Simulation summary

Calculations on monoclinic (P21/c) ZrO2 with S on 6.25% of the anion sites (fully relaxed Zr32O60S4 supercell) with r2SCAN+rVV10 yield an ε_r^S (static, mean) of 22.2, a smallest principal static relative permittivity, strain-clamped of 18.6, an intermediate principal static dielectric constant at constant strain of 23.0 and a maximum principal value of the clamped static dielectric tensor (constant strain) of 25.1.
With harmonic transition-state theory on optB88-vdW//rev-vdW-DF2, we obtain for the reaction H2O* + O* → 2 OH* on Al/Ir-terminated IrAl(110) (remark: the same calculation in rev-vdW-DF2 missed its lab check on barriers) a log10 of the site-normalized forward rate constant in s⁻¹ at unit coverages, 200 °C of 8.3, a log10 of the site-normalized forward rate constant in s⁻¹ at unit coverages, 300 °C of 8.9, a log10 of the site-normalized forward rate constant in s⁻¹ at unit coverages, 400 °C of 9.3 and a common logarithm of the rate constant of the back reaction in s⁻¹ per site, at 300 °C and unit coverages of 8.0.
With r2SCAN meta-GGA, we obtain for ruthenium metal (Ru) (P63/mmc) (relaxed (0001)[1-100] shear, constant hydrostatic P = 4 GPa, stress and strain measured from the pressurized state) a relative change in shear-plane spacing at 1.4% shear strain of 0.0 %, a relative change in shear-plane spacing at 3.5% shear strain of 0.1 %, a relative change in shear-plane spacing at 7% shear strain of 0.4 %, a relative change in shear-plane spacing at 10.5% shear strain of 0.8 %, a relative change in shear-plane spacing at 12.2% shear strain of 1.1 % and a relative change in shear-plane spacing at 14% shear strain of 1.4 %.
With r2SCAN+rVV10, we obtain for initially clean TiN(100) after adsorption of 22.4 O atoms per nm² (periodic surface cell, 0.71 nm² in area) (remark: a rebuilt layer, which a real surface needn't reach; the slab may be too thin) an initial mean Bader charge of surface Ti later bonded to 1 added O of 1.78 e, a ⟨q_Bader⟩ after modification, surface Ti coordinated by 1 added O of 2.04 e, a starting mean length of the surviving Ti–N back bonds at surface Ti to which 1 added O will be bonded of 2.110 Å and a mean bond distance from surface Ti carrying 1 added O to its back-bonded N neighbours, intact bonds, after modification of 2.144 Å.
With r2SCAN meta-GGA, we obtain for an O atom (bonded to 4 In; 2.90 Å from the defect) at an O vacancy holding one H (charge +1; as H on metal; the missing O was bonded to 4 In; nearest metals In at 2.2 Å, In at 2.2 Å, In at 2.3 Å, In at 2.3 Å and In at 3.4 Å) in In-Ga-Zn oxide (amorphous, 10:1:1 metal atomic ratio) (remark: not checked against measurements; a learned potential made the glass; without the cell's charged background, about 0.2 eV higher per unit of positive charge; with the core hole its sign may differ) an O 1s BE shift (initial state only) vs. mean O BE of the defect-free film of 0.36 eV and a ΔE_B(O 1s, initial state) with respect to the same site in the defect-free cell of 0.18 eV.
With r2SCAN meta-GGA, we obtain for an In atom (neighbours O at 2.06, 2.19, 2.21 and 2.28 Å; nearest metal Zn at 2.79 Å; 1.96 Å from the defect) with the most spin in its sphere at an O vacancy (charge +1; the missing O was bonded to 2 In and 2 Zn; nearest metals In at 2.0 Å, Zn at 2.1 Å, In at 2.5 Å, Zn at 2.6 Å and Zn at 3.4 Å) in amorphous oxide of In and Zn in the atomic ratio 1:5 (remark: not checked against measurements; a learned potential made the glass; it may ionize in a larger cell; this method's Ga and In couplings were 30 to 70% too small in two measured radicals; the isotropic part lacks core polarization; this form is never the stable one in HSE06) an isotropic part of the ¹¹⁵In hyperfine tensor of 3814 MHz, a smallest-magnitude principal value of the ¹¹⁵In hyperfine tensor of 3739 MHz, an A_mid(¹¹⁵In) (hyperfine principal value of intermediate magnitude) of 3744 MHz and a largest-magnitude principal value of the ¹¹⁵In hyperfine tensor of 3960 MHz.
Calculations on the aqueous cleavage of the Ge-Ge bond of GeH2(GeH3)-GeH3 (a cluster model of germanium) by HO2⁻ (keeping its O-O bond) (3 further explicit waters, etchant at 1 mol/L, direct path with no adduct) with PBE0-D3(BJ)/SMD//B3LYP-D4 (remark: this method missed its lab check; the change with temperature is unreliable; ωB97M-V's barriers for Ge and SiGe are far above those from measured etch rates) yield a log10 of the Eyring rate constant per bond (s⁻¹) at 80 °C and 1 M etchant of -4.2.
With ωB97M-V//ωB97X-D3(BJ), we obtain for the gas-phase dissociative electron attachment e⁻ + GaMe(NHMe) → GaMe + NHMe⁻ (remark: not checked against measurements) a thermochemical reaction threshold ΔE(0 K) of 1.35 eV.